Simulation summary

With PBEsol, we obtain for a Se dopant on a Te site in Pb3S2Te [P-3m1] (1 in every 4 substituted) (remark: doubtful: it includes the strain energy of another functional's geometry) an energy of substitution of -0.33 eV.
With PBEsol, we obtain for a neutral Ga vacancy in GaAlO3 [R32] (calculated in a cell of 40 atoms) a cell spin magnetic moment of 3 μB and a largest atomic spin magnetic moment of 0.291 μB.
Calculations on a C dopant on a N site in w-BN [P63mc] (1 in every 18 substituted) with PET-OMat-S+D3(BJ) (machine-learned potential) yield an energy of substitution of 4.36 eV.
Calculations on the ordered Mg0.5Zn0.5Se(10-10) surface [R-3m] (6.6-Å-thick slab) with r2SCAN yield a mean nearest-neighbour distance of 2.414 Å, a slab thickness between the outermost nuclei of 8.430 Å and a smallest interatomic separation of 2.242 Å.
Calculations on ordered PbS0.25Se0.75 [P4/mmm] with PBEsol yield an a of 4.278 Å and a c-axis lattice parameter of 12.09 Å.
Calculations on a slab cut parallel to the (0001) plane of NbC (film thickness ~9 Å) with PBEsol yield a density of states within about 0.2 eV of the Fermi energy of 0.406 states/eV per atom.
With HSE06+D3(BJ), we obtain for a free-standing 2D crystal of BiSbBr6 [C2] (1 layer thick) an ionization potential (IP) of 7.35 eV.
With PET-OMat-S (machine-learned potential), we obtain for a neutral Ni interstitial in CoNi2Si6 [Immm] (36-atom cell, from the pure elements) a formation energy of 0.36 eV.
With PBEsol, we obtain for the KC(100) surface [Immm] (11.7-Å-thick slab) an E_surf of 0.31 J m⁻².
With SCAN, we obtain for ordered Sn0.125Ge0.625Si0.25 [P3m1] a density of states within about 0.4 eV of the Fermi energy of 0.050 states/eV per atom.
Calculations on a free-standing 2D crystal of GeSb2Te4 [R3m] (2L) with r2SCAN+rVV10 (remark: doubtful) yield an ionization potential (IP) of 4.22 eV.
Calculations on Nb substituting for Mo in MoW3 [I4/mmm] (under +1% of biaxial strain in the (001) plane, 25% Nb) with PBEsol yield a density of states within about 0.4 eV of the Fermi energy of 0.469 states/eV per atom.
With PBE, we obtain for the (100) surface of Fe5Ni2 [C2/m] (8.2 Å film) (remark: doubtful: it includes the strain energy of another functional's geometry) an E_surf of 2.61 J m⁻².
Calculations on Nb2VCN2 [I4/mmm] with PET-OMat-S (machine-learned potential) (remark: without LO-TO splitting) yield a highest phonon wavenumber at q = 0 (without LO–TO splitting) of 777 cm^-1.
Calculations on the beta-HgS(110) surface (4.2-Å-thick slab) with r2SCAN yield a mean nearest-neighbour distance of 2.475 Å, a slab thickness between the outermost nuclei of 2.454 Å and a smallest interatomic separation of 2.475 Å.
Calculations on a neutral S vacancy (site 1 of 6) in Cd5HgS6 [P3m1] (36 atoms per supercell, pure elements as reference) with PBEsol yield a formation energy of 2.77 eV.
Calculations on a neutral Te vacancy in Na4Ag4SeSTe2 [I4mm] (24 atoms per supercell, pure elements as reference) with PET-OMat-S+D3(BJ) (machine-learned potential) yield a formation energy of 2.13 eV.
Calculations on the GaB2N3(100) surface [Imm2] (4.1-Å-thick slab) with HSE06@PBE yield a computed lowest direct bandgap of 2.407 eV.
With r2SCAN, we obtain for a (110) film of MnCoAl2 (about 8 Å thick) a density of states within about 0.2 eV of the Fermi energy of 0.453 states/eV per atom, a spin polarization around the Fermi energy of -38.94 % and a largest atomic spin magnetic moment of 3.407 μB.
With PBEsol, we obtain for a slab cut parallel to the (110) plane of TaC (film thickness ~8 Å) a WF of 4.10 eV.
Experimentally, CoFe2O4 (Fd-3m) has a saturation moment per atom of 0.529 μB (inverse spinel, extrapolated to 0 K). With PBE, we obtain for CoFe2O4 [Fd-3m] a net magnetic moment μ of 0.71 μB/atom.
With PBE+D3(BJ), we obtain for a free-standing 2D crystal of MgI2 an ionization potential (IP) of 6.26 eV.
With PBE+D3(BJ), we obtain for ordered Hf0.25Zr0.75Se2 [P-3m1] an a of 7.469 Å, a c-axis lattice parameter of 6.047 Å, a ρ of 6.161 g/cc, a mean nearest-neighbour distance of 2.675 Å and a mean interlayer d-spacing of 6.047 Å.
With PBEsol, we obtain for a neutral Si vacancy in tetragonal WSi2 [I4/mmm] (calculated in a cell of 27 atoms) a density of states within about 0.4 eV of the Fermi energy of 0.336 states/eV per atom.
With PBEsol, we obtain for the CuAl2-type AgIn2(101) surface (11.2-Å-thick slab) a WF of 4.13 eV.
With optB86b-vdW, we obtain for a free-standing 2D crystal of TaW3S8 [Cm] (1 layer thick) (remark: doubtful: it includes the strain energy of another functional's geometry) a ΔH_f of -0.95 eV/atom.
With r2SCAN, we obtain for a Zr dopant on an Y site in LaYAl2O6 [R32] (1 in every 4 substituted) an a of 5.307 Å, a c-axis lattice parameter of 12.92 Å, a mean dopant–neighbour distance over the 3 closest atoms of 2.208 Å and an atomic volume change ΔΩ/Ω_0 of -0.207 %.
With LDA, we obtain for a free-standing 2D crystal of PdWO4 [Cmmm] (1 layer thick) (remark: doubtful: it includes the strain energy of another functional's geometry) a ΔH_f of -1.63 eV/atom.
Calculations on the MnSe(001) surface [Fm-3m] (13.1-Å-thick slab) with RPBE (remark: not the ground state) yield a WF of 3.85 eV.
With r2SCAN, we obtain for Ta3Sb [Pm-3n] a density of states within about 0.4 eV of the Fermi energy of 0.412 states/eV per atom.
Calculations on a free-standing 2D crystal of ordered W0.5Mo0.5S2 [Pmmn] (2L) with PBE yield an EA of 4.10 eV.
Calculations on an As dopant on a Ge site in ordered Ta3Sn0.5Ge0.5 [Pm-3] (1 in every 4 substituted) with LDA (remark: doubtful: it includes the strain energy of another functional's geometry) yield an energy of substitution of -0.08 eV.